Computed values

Crystal, Symmetry, System, Theory, Formation enthalpy [eV]
LiFeSnO4, Imma, "neutral O vacancy, O-rich", r²SCAN+U, 4.44
Al3BAs4O16, I-4, "neutral vacant O site, O-rich conditions", r2SCAN, 2.93
Sr2MnSbO6, I4/m, "neutral O vacancy, O-rich", r²SCAN+U, 4.03
SrGa4O7, C2/c, "neutral O vacancy, O-rich", r2SCAN, 3.98
MnTlSbO6, P312, "neutral vacant O site, O-rich conditions", r²SCAN+U, 3.36
LiSi8BO18, P1, "neutral Si vacancy, Si-rich", r2SCAN, 12.20
CdAgSb2O7, P-4m2, "neutral vacant O site, O-rich conditions", r2SCAN, 0.74
CaZnSi3O8, P-1, "neutral O vacancy, O-rich", r2SCAN, 5.12